* C10H12N4O5S2Zn (space group C2/c): r2SCAN+rVV10 volume per atom 10.2 Å³/atom
* CsBO2 (space group #167): r2SCAN + SOC hole-band spin splitting 0.00 meV, valence-band linear Rashba/Dresselhaus spin-splitting coefficient 0.00 eV Å, magnitude of the conduction-band spin splitting 0.00 meV, CB spin-splitting coefficient α 0.00 eV Å
* BaEu2F8 (space group #12): r2SCAN hull distance 0.0 meV atom⁻¹, E_coh per atom 5.29 eV atom⁻¹, density 6.10 g cm⁻³
* YPd2Sb2 (space group #129): r2SCAN calculated Eg 0.00 eV